Task: estimate the DFT-r2SCAN result for Ag2Al3Zn4 (space group P3m1).
Answer: unscreened plasma energy of free electrons 7.23 eV, least unscreened plasma energy over polarisations 6.94 eV, lowest plasmon 12.48 eV, plasmonic quality −ε1/ε2 at 633 nm 2.1, sunlight absorbed by an opaque piece 12 % and daylight through a 10 nm film 13 %

Task: estimate the DFT-r2SCAN result for ScMg2Zn3 (space group P4/mmm).
Answer: unscreened plasma energy of free electrons 5.50 eV, least unscreened plasma energy over polarisations 5.06 eV, lowest plasmon 12.70 eV, plasmonic quality −ε1/ε2 at 633 nm 0.50, sunlight absorbed by an opaque piece 29 % and daylight through a 10 nm film 22 %

Q: What does DFT-r2SCAN give for Au3Mg9Y (space group C2/m)?
A: The unscreened plasma energy of free electrons is 4.66 eV, the least unscreened plasma energy over polarisations is 4.48 eV, the lowest plasmon is 10.66 eV, the plasmonic quality −ε1/ε2 at 633 nm is 0.60, the sunlight absorbed by an opaque piece is 27 % and the daylight through a 10 nm film is 24 %.

Q: What does DFT-r2SCAN give for AuBaGaSr (space group Amm2)?
A: The unscreened plasma energy of free electrons is 3.14 eV, the least unscreened plasma energy over polarisations is 1.86 eV, the lowest plasmon is 8.39 eV, the plasmonic quality −ε1/ε2 at 633 nm is 0.26, the sunlight absorbed by an opaque piece is 47 % and the daylight through a 10 nm film is 43 %.

Task: estimate the DFT-r2SCAN result for Co5Zn2GaB2 (space group P4/mbm).
Answer: unscreened plasma energy of free electrons 3.61 eV, least unscreened plasma energy over polarisations 2.76 eV, lowest plasmon 16.51 eV, plasmonic quality −ε1/ε2 at 633 nm 0.09, sunlight absorbed by an opaque piece 45 % and daylight through a 10 nm film 32 %

Task: estimate the DFT-r2SCAN result for AsSc6Sn2 (space group P-62m).
Answer: unscreened plasma energy of free electrons 2.14 eV, least unscreened plasma energy over polarisations 1.67 eV, lowest plasmon 15.01 eV, sunlight absorbed by an opaque piece 52 %, daylight through a 10 nm film 32 % and width of hyperbolic range 0.00 eV

Task: estimate the DFT-r2SCAN result for RuSi2Y (space group P21/m).
Answer: unscreened plasma energy of free electrons 3.79 eV, least unscreened plasma energy over polarisations 2.88 eV, lowest plasmon 17.96 eV, sunlight absorbed by an opaque piece 52 %, daylight through a 10 nm film 32 % and width of hyperbolic range 0.00 eV

Task: estimate the DFT-r2SCAN result for CaPtGa2Al (space group Imm2).
Answer: unscreened plasma energy of free electrons 5.90 eV, least unscreened plasma energy over polarisations 5.73 eV, lowest plasmon 13.90 eV, plasmonic quality −ε1/ε2 at 633 nm 0.55, sunlight absorbed by an opaque piece 34 % and daylight through a 10 nm film 26 %

Q: What does DFT-r2SCAN give for B3CoMoW2 (space group Cmcm)?
A: The unscreened plasma energy of free electrons is 3.25 eV, the least unscreened plasma energy over polarisations is 2.79 eV, the sunlight absorbed by an opaque piece is 39 %, the daylight through a 10 nm film is 18 %, the width of hyperbolic range is 0.00 eV and the mean interband ε2 from 800 to 2500 nm is 50.

Task: estimate the r2SCAN+rVV10 result for RhSe6Ti2 (space group C2/m).
Answer: unscreened plasma energy of free electrons 2.22 eV, least unscreened plasma energy over polarisations 0.62 eV, lowest plasmon 20.26 eV, sunlight absorbed by an opaque piece 60 %, daylight through a 10 nm film 34 % and width of hyperbolic range 0.36 eV

Q: What does DFT-r2SCAN give for Ga5Mo (space group R-3c)?
A: The unscreened plasma energy of free electrons is 4.49 eV, the least unscreened plasma energy over polarisations is 4.36 eV, the lowest plasmon is 15.36 eV, the sunlight absorbed by an opaque piece is 44 %, the daylight through a 10 nm film is 16 % and the width of hyperbolic range is 0.00 eV.

Q: What does DFT-r2SCAN give for B2 AlPd?
A: The unscreened plasma energy of free electrons is 8.29 eV, the lowest plasmon is 2.38 eV, the width of clear window above plasmon is 0.00 eV, the plasmonic quality −ε1/ε2 at 633 nm is 6.1, the sunlight absorbed by an opaque piece is 24 % and the daylight through a 10 nm film is 77 %.

Q: What does DFT-r2SCAN give for Mn4NbP2 (space group P42/mnm)?
A: The unscreened plasma energy of free electrons is 2.34 eV, the least unscreened plasma energy over polarisations is 2.06 eV, the lowest plasmon is 21.48 eV, the sunlight absorbed by an opaque piece is 42 %, the daylight through a 10 nm film is 21 % and the width of hyperbolic range is 0.00 eV.

Task: estimate the DFT-r2SCAN result for TiZnSn (space group Amm2).
Answer: unscreened plasma energy of free electrons 3.26 eV, least unscreened plasma energy over polarisations 2.69 eV, lowest plasmon 15.19 eV, sunlight absorbed by an opaque piece 45 %, daylight through a 10 nm film 23 % and width of hyperbolic range 0.00 eV

Q: What does DFT-r2SCAN give for Pd5SbSe (space group P4/mmm)?
A: The unscreened plasma energy of free electrons is 4.56 eV, the least unscreened plasma energy over polarisations is 4.16 eV, the lowest plasmon is 14.84 eV, the plasmonic quality −ε1/ε2 at 633 nm is 0.28, the sunlight absorbed by an opaque piece is 41 % and the daylight through a 10 nm film is 31 %.

Q: What does DFT-r2SCAN give for MgAu6Zn6 (space group P6/mmm)?
A: The unscreened plasma energy of free electrons is 6.13 eV, the least unscreened plasma energy over polarisations is 5.76 eV, the plasmonic quality −ε1/ε2 at 633 nm is 0.99, the sunlight absorbed by an opaque piece is 23 %, the daylight through a 10 nm film is 20 % and the width of hyperbolic range is 0.00 eV.

Task: estimate the r2SCAN+rVV10 result for GeLa3N (space group P4/mbm).
Answer: unscreened plasma energy of free electrons 3.11 eV, least unscreened plasma energy over polarisations 2.93 eV, lowest plasmon 11.24 eV, sunlight absorbed by an opaque piece 53 %, daylight through a 10 nm film 30 % and width of hyperbolic range 0.00 eV

Q: What does DFT-r2SCAN give for In11La3Pd (space group P4/mmm)?
A: The unscreened plasma energy of free electrons is 4.56 eV, the least unscreened plasma energy over polarisations is 3.17 eV, the lowest plasmon is 11.78 eV, the plasmonic quality −ε1/ε2 at 633 nm is 0.67, the sunlight absorbed by an opaque piece is 30 % and the daylight through a 10 nm film is 21 %.

Task: estimate the DFT-r2SCAN result for LuPd2Si (space group Pnma).
Answer: unscreened plasma energy of free electrons 2.69 eV, least unscreened plasma energy over polarisations 2.24 eV, lowest plasmon 16.10 eV, sunlight absorbed by an opaque piece 47 %, daylight through a 10 nm film 25 % and width of hyperbolic range 0.00 eV

Q: What does DFT-r2SCAN give for AgGaMgPd (space group F-43m)?
A: The unscreened plasma energy of free electrons is 8.24 eV, the lowest plasmon is 2.36 eV, the width of clear window above plasmon is 0.02 eV, the plasmonic quality −ε1/ε2 at 633 nm is 6.5, the sunlight absorbed by an opaque piece is 22 % and the daylight through a 10 nm film is 79 %.

Task: estimate the DFT-r2SCAN result for Ti5Ga2As (space group Amm2).
Answer: unscreened plasma energy of free electrons 2.00 eV, least unscreened plasma energy over polarisations 1.35 eV, lowest plasmon 17.92 eV, plasmonic quality −ε1/ε2 at 633 nm 0.04, sunlight absorbed by an opaque piece 45 % and daylight through a 10 nm film 25 %

Q: What does DFT-r2SCAN give for Mg13Rh (space group C2/m)?
A: The unscreened plasma energy of free electrons is 4.51 eV, the least unscreened plasma energy over polarisations is 4.40 eV, the lowest plasmon is 11.20 eV, the plasmonic quality −ε1/ε2 at 633 nm is 1.2, the sunlight absorbed by an opaque piece is 21 % and the daylight through a 10 nm film is 19 %.

Q: What does DFT-r2SCAN give for Mg3Pd (space group Pnma)?
A: The unscreened plasma energy of free electrons is 5.78 eV, the least unscreened plasma energy over polarisations is 5.10 eV, the lowest plasmon is 9.91 eV, the plasmonic quality −ε1/ε2 at 633 nm is 2.0, the sunlight absorbed by an opaque piece is 17 % and the daylight through a 10 nm film is 33 %.

Q: What does DFT-r2SCAN give for Ag4Y (space group I4/m)?
A: The unscreened plasma energy of free electrons is 4.53 eV, the least unscreened plasma energy over polarisations is 4.43 eV, the lowest plasmon is 9.81 eV, the plasmonic quality −ε1/ε2 at 633 nm is 0.42, the sunlight absorbed by an opaque piece is 39 % and the daylight through a 10 nm film is 27 %.